Q: What does DFT-PBEsol give for BaAg2As2 in I4/mmm?
A: The DOS near EF (about ±0.2 eV) is 0.406 states/eV per atom.

Task: estimate the DFT-PBEsol result for VRe₈ in I4/mmm, tetragonal.
Answer: DOS near EF (about ±0.2 eV) 0.971 states/eV per atom